Simulation summary

- rhombohedral KBa3Bi2In2O12 (R-3m, No. 166): r2SCAN meta-GGA rms group velocity of electrons at the Fermi energy 2.42 10⁵ m/s, Drude plasma frequency for E ∥ a 1.39 eV, intraband plasma frequency for b-axis polarisation 1.39 eV, plasma frequency for light polarized along c 0.70 eV
- tetragonal Mo2O (I4_1/amd, No. 141): r2SCAN meta-GGA rms group velocity of electrons at the Fermi energy 4.26 10⁵ m/s, Drude plasma frequency for E ∥ a 5.25 eV, intraband plasma frequency for b-axis polarisation 5.25 eV, plasma frequency for light polarized along c 3.86 eV